* La4 S1 Se5 in Immm, neutral point defect V(La) (next to 6 Se), supercell of 30 atoms: mBJ largest atomic spin magnetic moment 0.112 μ_B
* ramsdellite TiO2: N12 theoretical largest energy gap near the Fermi level 2.439 eV, theoretical gap between the highest occupied and lowest unoccupied levels 2.439 eV; vs experiment: TiO2 (TiO2(B)): band gap = 3.0 eV (n-type)
* Ga1 Ge1 Mn1 (100) in I4/mmm, d_slab = 7.8 Å: GGA-PBEsol (remark: doubtful) near-EF spin polarization -2.84 %
* Nb2MoVS8 in Pmm2, As substituting for S (next to 1 Mo and 2 Nb), 6.25% As: PBEsol+DMFT largest local d moment surviving at long times in the paramagnet 0.781 μ_B, largest instantaneous d-electron local moment 1.911 μ_B
* rock-salt CrN, point defect Pd(Cr), 1 in every 16 substituted: optB86b-vdW (remark: not the ground state; doubtful) total magnetic moment per cell 30.67 μ_B
* Co4 Ge4 Ti1 Zr3 in Pm: r²SCAN electronic DOS in a window of about ±0.4 eV centered on the Fermi energy 0.687 states/eV per atom, ΔH_mix relative to ZrCoGe (Pnma) and TiCoGe (Pnma) 9.705 meV per atom
* Cu5 Pt1 Sc6 (010) in Cmmm, d_slab = 20.5 Å: r2SCAN+SOC work function 3.56 eV
* LaPd in Pnma, Zr substituting for La, 6.25% Zr: r²SCAN a 7.391 Å, unit-cell edge length b 4.725 Å, c-axis lattice parameter 5.749 Å, average bond length at the dopant site (7 nearest neighbors) 2.894 Å, change in average atomic volume -1.764 %
* LuCuSi in P63/mmc, Y substituting for Lu, 1 in 8: HSE ΔE_sub -0.18 eV
* Ti5GeSb2 in C2/c, In substituting for Ge, 1 in 4: r2SCAN+SOC (remark: doubtful: it includes the strain energy of another functional's geometry) ΔE_sub 1.58 eV
* Bi1 Ni1 Sn6 in C2/m: HSE electronic DOS in a window of about ±0.4 eV centered on the Fermi energy 0.390 states/eV per atom
* Pt1 S2 Se2 Ta1 in P3m1, point defect Fe(Ta), 1 in every 4 substituted: rVV10 electronic DOS in a window of about ±0.4 eV centered on the Fermi energy 0.263 states/eV per atom
* Sr2InSn in Fm-3m: N12 electronic DOS in a window of about ±0.4 eV centered on the Fermi energy 0.595 states/eV per atom
* S2 Si1 in P21/c, point defect Se(Si), 1 in every 12 substituted: DD-PBE0 theoretical largest energy gap near the Fermi level 3.231 eV, theoretical gap between the highest occupied and lowest unoccupied levels 3.231 eV
* Sr2Zn3Ga5 in P-4m2, neutral Sr vacancy, 30-atom cell, from the pure elements: MS0 (remark: doubtful: it includes the strain energy of another functional's geometry) energy of formation 3.25 eV
* I1 K4 Sb2 Se7 Y2 in Cm, two widely spaced dopants: r2SCAN+D3(BJ)+SOC (remark: doubtful: it includes the strain energy of another functional's geometry) binding energy Eb of the defect pair (negative for attraction) -0.620 eV
* C2 Ge1 Nb4 Sb1 (11-20) in P-6m2, d_slab = 4.9 Å: HSE (remark: doubtful: it includes the strain energy of another functional's geometry) surface energy per unit area 2.14 J m-2
* IrRh3 in Pmmm, (110) surface, 4.4 Å film: r²SCAN surface energy per unit area 2.32 J m-2
* Co1 Rh2 S4 in Fd-3m, point defect As(S), with 12.5% arsenic: r²SCAN electronic DOS in a window of about ±0.4 eV centered on the Fermi energy 0.571 states/eV per atom
* Mo3 Se7 Te1 Ti1 in P1, point defect Cl(Se) (site 3 of 7), 1 in every 14 substituted: HSEsol+SOC electronic DOS in a window of about ±0.4 eV centered on the Fermi energy 0.211 states/eV per atom
* TiNi12Sb3 in P4/mmm, Au substituting for Ni (site 2 of 5), 4.17% Au: r²SCAN a 3.733 Å, c-axis lattice parameter 14.44 Å, average bond length at the dopant site (12 nearest neighbors) 2.677 Å, change in average atomic volume 2.457 %
* Ru1 Zr4 in I4/m, neutral point defect Ru(Zr), supercell of 25 atoms: r²SCAN average outward movement of the atoms coordinating the defect site -0.054 Å, maximum displacement of a host atom from its unrelaxed position 0.215 Å
* S5 Se3 in P1: HSE06+D3(BJ) (remark: doubtful) directionally averaged hole effective mass (harmonic mean) 0.372 m_e
* Bi1 S2 Sc4 in P21/m, point defect Sn(Bi), 1 in every 4 substituted: HSE ΔE_sub 0.04 eV